- Dy(IO₃)₃ [P2₁/c, #14]: r2SCAN shifted to the HSE06 gap n(0) 1.97, ε_∞ 3.90, real refractive index (589 nm) 2.02, Δn(λ → ∞) 0.096, birefringence Δn at 589 nm 0.105, V-number 29
- YMgAu₄Ga₂ [R-3m, #166]: r²SCAN yttrium electric field gradient (V_zz) 0.76 ×10²¹ V/m², EFG asymmetry parameter η at the Y site 0.00, magnesium electric field gradient (V_zz) 0.78 ×10²¹ V/m², EFG asymmetry parameter η at the Mg site 0.00, magnitude of e²qQ/h at the Mg site 3.77 MHz, highest zero-field quadrupole resonance frequency of the Mg nuclei 1.13 MHz
- Sc₄RhCu₂In [R-3m, #166]: r²SCAN Sc 3d electron count per atom (filled states) 1.9, Sc 3d-band center vs. E_F (occupied states) -2.04 eV, Rh 4d electron count per atom (filled states) 8.4, Rh 4d-band center vs. E_F (occupied states) -2.90 eV, Cu 3d electron count per atom (filled states) 9.7, Cu 3d-band center vs. E_F (occupied states) -3.22 eV
- TlH₂AsO₄ [Fdd2, #43]: r2SCAN with spin–orbit coupling r2SCAN-calculated gap including spin-orbit effects 4.44 eV